Calculated properties

hafnia [Pca2<sub>1</sub>], In-for-Hf substitution, charge +1, spin 1, about C1 symmetry, nucleus: Hf with 7 O at 2.03 to 2.18 Å, 3.16 Å from the atom with the most spin by DD-PBE0 on HSE06 geometries (remark: a lower, rearranged state exists; the electron may be partly the host's own) -> spin-up minus spin-down electron count in the atom's Voronoi cell -0.022 electrons